Calculated properties

[CCSD(T)//ωB97X-D3(BJ)] gaseous GeCl3(OSiH3), name: trichloro(siloxy)germane (remark: not checked against measurements): vertical ionisation energy (VIE) = 11.73 eV, vertical EA = 0.23 eV, adiabatic electron affinity (EA_a) = 1.62 eV, VDE of the anion = 3.50 eV
[ωB97M-V//ωB97X-D3(BJ)] gaseous Hf(CF3)(NMe2)3, name: tris(dimethylamido)(trifluoromethyl)hafnium (remark: the ion is at best metastable): Hf 5d character of the excess-electron orbital in the relaxed anion = 66 %, Hf 6s character of the excess-electron orbital in the relaxed anion = 19 %, portion of the geometry-optimised anion's extra-electron orbital falling outside the shells occupied in the free atoms = 5 %, root-mean-square radius of the excess electron's orbital at the optimized anion geometry = 1.9 Å
[PBEsol ΔSCF on r²SCAN+rVV10 geometries] TiN(111), with a full layer of NH in the places of the next N, O atom (bonded to Ru; accepting an H bond from N; one of 2 alike) of intact adsorbed RuO4, coverage 1.08 per nm² (remark: not checked against measurements; an idealized termination; a bond of the surface opens): ΔBE(O 1s) vs. O bonded to Ru in RuO₄(g) (adsorbate-free surface work function Φ added) = -7.16 eV
[GGA-PBEsol] β-Si₃N₄(0001) functionalized with NH₂ at 6.0/nm² and NH at 6.0/nm², band of the antisymmetric B-H stretch of BH2 bonded to B and N (2 modes per cell) at the reacting site after the step N-H* + B2H6 → N-B2H5* + H2, 1.5 nm² cell (remark: not checked against measurements; the product may have lower forms): IR intensity per cell from the dynamic dipole normal to the surface = 5.1 km/mol
[DD-r²SCAN] ferroelectric orthorhombic HfO₂, La–F complex (La_Hf–F_O), in its lowest form at each charge (remark: not checked against measurements): lowest eigenvalue of the elastic dipole tensor in charge state 0 (positive for lattice expansion) = 16.5 eV, intermediate principal elastic dipole component, charge 0 (sign convention: positive = expansive) = 17.9 eV, highest principal component of the elastic dipole tensor, P_max (charge state 0, positive for expansion of the host) = 25.6 eV
[HSE] InP, Beᵢ migration, path: the lowest for long-range travel, charge +2 (remark: a rival form or path lies close; the same calculation in r2SCAN missed its lab check): ΔVm (> 0 if the migration barrier rises under compression) = -2.1 Å3, lowest slope of migration energy vs. tensile biaxial strain in the (001) plane among hop orientations = 6 meV/%, highest slope of migration energy vs. tensile biaxial strain in the (001) plane among hop orientations = 12 meV/%, smallest signed change in migration barrier per unit tensile strain over all orientations, uniaxial stress along [110] = -24 meV/%, maximum strain derivative of the migration barrier over orientations, uniaxial stress along [110] (tensile strain positive) = 37 meV/%
[PBEsol on HSE06 geometries] 4H-SiC (P63mc), Ir on Si's site, 4H polytype, charge 0, spin 1/2, on the hexagonal site of Si, about Cs symmetry, nucleus: C with 4 Si at 1.88 to 1.89 Å, 4.76 Å from the atom with the most spin, mean of 2 alike: carbon-13 contact hyperfine coupling = 20.0 MHz, dipolar ¹³C hyperfine coupling constant T (A∥ = a_iso + 2T) = 1.59 MHz, ∫(ρ↑ − ρ↓) dV over the atom's Voronoi cell = 0.018 electrons
[RPBE on r²SCAN+rVV10 geometries] one Pt adatom on free-standing monolayer 1H-MoS₂ with one Mo replaced by Re (remark: the same calculation in r2SCAN+rVV10 missed its lab check; a lower state that displaces an atom of the sheet isn't counted): relative energy of the deepest site (zero: adatom on pristine sheet) = -0.20 eV